Calculated properties

Formula, Space group, System, Method, Remark, Result
HfZrO4, Pc, "Mn on Hf's site, polar orthorhombic phase, Hf and Zr in alternate (001) planes, charge +1, spin 2, about C1 symmetry, nucleus: O with 2 Hf at 2.01 to 2.23 Å and 1 Zr at 2.16 Å, 4.01 Å from the atom with the most spin", DD-PBE0 on HSE06 geometries, a state with opposed spins is lower; the ground state is unsure, isotropic ¹⁷O hyperfine coupling a -2.25 MHz; axial ¹⁷O hyperfine coupling b (A∥ = a + 2b) -2.38 MHz; quadrupole coupling eQVzz/h of ¹⁷O 1.70 MHz; net spin on the atom (in its Voronoi cell) 0.051 electrons
corundum (Al2O3), -, "Ca_Al-Ca_Al pair, charge -1, spin 1/2, about C1 symmetry, nucleus: O with 2 Al at 1.85 to 1.92 Å and 2 Ca at 2.12 to 2.22 Å, with the most spin", DD-PBE0 on HSE06 geometries, -, isotropic ¹⁷O hyperfine coupling a -74.5 MHz; axial ¹⁷O hyperfine coupling b (A∥ = a + 2b) -85.6 MHz; quadrupole coupling eQVzz/h of ¹⁷O -9.20 MHz; net spin on the atom (in its Voronoi cell) 0.524 electrons
monoclinic HfO2, P21/c, "C on O's site next to La on Hf's site, charge 0, spin 1/2, on the O site with 4 Hf at a mean 2.20 Å, about C1 symmetry, nucleus: O with 1 C at 1.40 Å and 3 Hf at 2.21 to 2.38 Å, 1.4 Å from the atom with the most spin", r2SCAN on HSE06 geometries, in a test radical the isotropic part was over 25% off the all-electron value, isotropic ¹⁷O hyperfine coupling a -34.8 MHz; axial ¹⁷O hyperfine coupling b (A∥ = a + 2b) -30.8 MHz
monoclinic ZrO2, -, "V_O-Sc_Zr pair, charge 0, spin 1/2, on the O site with 3 Zr at a mean 2.09 Å, about C1 symmetry, nucleus: O with 4 Zr at 2.16 to 2.28 Å, 2.21 Å from the atom with the most spin", DD-PBE0 on HSE06 geometries, -, isotropic ¹⁷O hyperfine coupling a -5.25 MHz; axial ¹⁷O hyperfine coupling b (A∥ = a + 2b) -1.27 MHz; quadrupole coupling eQVzz/h of ¹⁷O -0.55 MHz; net spin on the atom (in its Voronoi cell) 0.009 electrons